Computed values

crystal; space group; case; theory; remark; result
trigonal HfTi2Ga3; P-3m1; -; r²SCAN+D3(BJ); -; cell volume per atom 16.4 A^3/atom
tetragonal NiPdAu2Sb8; I4/mmm; -; HSE06; without LO-TO splitting; highest optical phonon frequency at Γ 142 cm^-1
AlPSeS2; C2/m; -; r²SCAN+D3(BJ); -; cell volume per atom 23.8 A^3/atom
orthorhombic SrCuZn2Ga; Imm2; -; PBEsol; -; bulk modulus K 64 GPa
triclinic ordered AgZnAl0.5Ga0.5Se3; P1; -; r²SCAN+D4; -; effective mass of electrons 0.13 m_0
WRu3Al2; P4/mmm; +2% biaxial strain in the (100) plane; HISS; without LO-TO splitting; highest optical phonon frequency at Γ 381 cm^-1
orthorhombic ordered In0.5Al0.5As0.5Sb0.5; Pmm2; uniaxial strain ∥ [010]: +1.2%; PBEsol; without LO-TO splitting; highest optical phonon frequency at Γ 328 cm^-1
tetragonal Ni4NbV3; I4/mmm; -; HSE06; -; calculated band-gap energy 0.00 eV
orthorhombic ScCoIr2B2; Cccm; -; r2SCAN; -; formation energy per atom -0.62 eV atom⁻¹
rhombohedral ordered MnS0.25Se0.25Te0.5; R3m; -; HSE06; -; net magnetization 2.50 Bohr magnetons per atom
tetragonal AgAl3As2Te2; P-4m2; +1.6% biaxial strain parallel to (100), zero out-of-plane strain; r2SCAN; -; calculated band-gap energy 1.12 eV
La3Y2LuSb3Bi3; Cm; -; HSE06; -; cell volume per atom 32.8 A^3/atom
rhombohedral ordered AlP0.25As0.75; R3m; +2% biaxial strain parallel to (0001), zero out-of-plane strain; PET-OMAD-S (machine-learned potential); -; "strain energy E_s 9.316 meV atom⁻¹; mean biaxial stress (tension positive) 3.229 GPa"
Zr3S2Se4; R3; -; MN12-L; -; hole effective mass m_h* harmonically averaged over directions 0.663 m_0
hexagonal BaCuAs; P-6m2; fixed BaCuP cell; vdW-DF2; -; "density of electronic states g(E) within roughly 0.2 eV on either side of the Fermi level 0.194 states/eV per atom; avg. Fermi velocity v_F 1.555 10⁵ m/s"
monoclinic Li3AgGe2O6; P21; -; SevenNet-0 (machine-learned potential); -; "Voigt–Reuss–Hill shear modulus 24.99 GPa; VRH-averaged elastic modulus E 66.35 GPa; ω_max(Γ) of the simulation cell 768.7 cm^-1; ν (Hill average) 0.327; longitudinal wave velocity of the polycrystalline aggregate 4.858 km s⁻¹; polycrystalline shear wave velocity 2.461 km s⁻¹"
HfTaSi; P4/nmm; -; HSE06; -; density of electronic states g(E) within roughly 0.2 eV on either side of the Fermi level 0.313 states/eV per atom
tetragonal AgCuSc2Se4; I-42m; -; r²SCAN+D3(BJ)-ATM; -; cell volume per atom 25.4 A^3/atom
orthorhombic Ta2NbV3Mn6; Cmmm; +3% biaxial strain parallel to (010), zero out-of-plane strain; mBEEF; -; density of electronic states g(E) within roughly 0.4 eV on either side of the Fermi level 0.374 states/eV per atom
rhombohedral ordered Sr2NCl0.5I0.5; R-3m; fixed Ca4N2ClI cell; PBEsol; -; calculated band-gap energy 1.34 eV
CaZrIr2Al; I-4m2; -; PET-OMat-S (machine-learned potential); -; "elastic stiffness constant C44 27.48 GPa; ν (Hill average) 0.368; longitudinal wave velocity of the polycrystalline aggregate 4.304 km s⁻¹; polycrystalline shear wave velocity 1.967 km s⁻¹; θ_D from the mean sound velocity 241.2 K"
tetragonal LaHgSi; I41md; -; AM05; doubtful: it includes the strain energy of another functional's geometry; formation energy per atom -0.58 eV atom⁻¹
Mg2CdSc6In3; C2/m; +2.4% biaxial strain in the (100) plane; r2SCAN; -; min. optical phonon freq. at Γ (imag. as negative) 42.76 cm^-1
rhombohedral Ir2CuAl4; R-3m; shear strain of +0.75% between the [1-100] and [11-20] directions; PET-OMAD-S (machine-learned potential); without LO-TO splitting; highest optical phonon frequency at Γ 361 cm^-1
P2O3; R3m; -; HSEsol; -; calculated minimum vertical band gap 5.574 eV
rhombohedral HfS2; R-3m; at 0.5 GPa; HSE06+D3; -; calculated minimum vertical band gap 2.936 eV
marcasite FeS2; Pnnm; -0.75% biaxial strain in the (001) plane; WC; -; "strain energy E_s 1.974 meV atom⁻¹; mean biaxial stress (tension positive) -2.924 GPa"
rhombohedral MgZr2C; R3m; fixed MgTi2C cell; r2SCAN; -; "density of electronic states g(E) within roughly 0.2 eV on either side of the Fermi level 0.689 states/eV per atom; avg. Fermi velocity v_F 2.917 10⁵ m/s; unscreened plasma energy averaged over polarisation directions 3.454 eV; intraband plasma frequency ω_p (E ∥ ab) 3.634 eV; ħω_p,c 3.061 eV; ρ_0λ averaged over transport directions 15.77 10⁻¹⁶ Ω m²"
SrAg2S2; P-3m1; -; SevenNet-0 (machine-learned potential); -; bulk modulus K 56 GPa
hexagonal Zr3In; P63/mmc; -; HSE06; -; min. optical phonon freq. at Γ (imag. as negative) 101.3 cm^-1
rhombohedral PtAl4Si; R-3m; -; SCAN; -; density of electronic states g(E) within roughly 0.2 eV on either side of the Fermi level 0.290 states/eV per atom
Cr3Si-type Nb3Rh; -; -; PBEsol; without LO-TO splitting; highest optical phonon frequency at Γ 284 cm^-1